First-principles data

Compound & Symmetry & Method & Mean distance from Ir to its 12 nearest neighbours [Å] \\
\hline
Ir1 Mo8 Ni2 Pt4 Ru1 & #44 & r2SCAN meta-GGA & 2.752 \\